Simulation summary

Compound, Symmetry, System, Functional, Result
AgK5O2S, "P4/mmm, No. 123", on the lattice of K5AuO2S, DFT-PBEsol, "⟨dNN⟩ 2.482 Å; ⟨dNN⟩ (Ag site, 2-fold coordination) 1.988 Å"
In3Ga2As2Bi3, "R3m, No. 160", on the lattice of In3Ga2As2Sb3, DFT-r2SCAN, "⟨dNN⟩ 2.608 Å; ⟨dNN⟩ (Bi site, 4-fold coordination) 2.744 Å"
ordered Sc0.5Ga0.5N, "Pmc2_1, No. 26", on the lattice of ScAlN2, DFT-PBEsol, ⟨dNN⟩ 1.955 Å
CoFeTiSi, "F-43m, No. 216", "+1.5% biaxial strain in the (001) plane, other dimensions held", DFT-r2SCAN, ⟨dNN⟩ 2.484 Å; minimum distance from Ti to its nearest neighbors 2.484 Å; longest Ti bond length in the first coordination shell 2.484 Å
MoGeAs, "P4/nmm, No. 129", on the lattice of NbGeAs, DFT-r2SCAN, "⟨dNN⟩ 2.657 Å; ⟨dNN⟩ (Mo site, 9-fold coordination) 2.736 Å"
GaLa3O, "Pm-3m, No. 221", on the lattice of La3AlO, DFT-r2SCAN, "⟨dNN⟩ 2.726 Å; ⟨dNN⟩ (Ga site, 12-fold coordination) 3.560 Å"
ordered W0.375Mo0.625, "P4/mmm, No. 123", on the lattice of W3Cr5, DFT-r2SCAN, ⟨dNN⟩ 2.571 Å; average Mo-site bond length (first coordination sphere) 2.723 Å
Zn2Hg3S4Te, "R3m, No. 160", on the lattice of Cd3Zn2S4Te, DFT-r2SCAN, "⟨dNN⟩ 2.448 Å; ⟨dNN⟩ (Hg site, 4-fold coordination) 2.568 Å"
SrMg2InZn, I4mm, on the lattice of SrMg2InSn, DFT-r2SCAN, "⟨dNN⟩ 2.969 Å; ⟨dNN⟩ (Zn site, 5-fold coordination) 2.854 Å"
Cd2YAsO6, "R3, No. 146", on the lattice of YCd2SbO6, DFT-r2SCAN, "⟨dNN⟩ 2.006 Å; ⟨dNN⟩ (As site, 6-fold coordination) 1.892 Å"
Au2Pt3, "R-3m, No. 166", +3% shear strain between [11-20] and [0001], DFT-r2SCAN, ⟨dNN⟩ 2.797 Å; minimum distance from Pt to its nearest neighbors 2.776 Å; longest Pt bond length in the first coordination shell 2.915 Å
Ga2S2Te, "R3m, No. 160", on the lattice of Sb2S2Te, r2SCAN+rVV10, "⟨dNN⟩ 2.651 Å; ⟨dNN⟩ (Ga site, 6-fold coordination) 2.728 Å"
tetragonal barium dioxide, -, +3% shear strain between [001] and [110], DFT-HSE06, ⟨dNN⟩ 1.878 Å; minimum distance from Ba to its nearest neighbors 2.696 Å; longest Ba bond length in the first coordination shell 2.793 Å
CoZr2, "I4/mmm, No. 139", on the lattice of Ti2Co, DFT-r2SCAN, "⟨dNN⟩ 2.578 Å; ⟨dNN⟩ (Zr site, 14-fold coordination) 2.853 Å"
ordered Cd0.25Hg0.75Te, "Amm2, No. 38", +3.6% shear strain between [001] and [100], DFT-r2SCAN, ⟨dNN⟩ 2.838 Å; minimum distance from Cd to its nearest neighbors 2.831 Å; longest Cd bond length in the first coordination shell 2.850 Å
half-Heusler FeTaSb, -, "+2.4% biaxial strain in the (111) plane, other dimensions held", DFT-r2SCAN, ⟨dNN⟩ 2.562 Å; minimum distance from Fe to its nearest neighbors 2.552 Å; longest Fe bond length in the first coordination shell 2.620 Å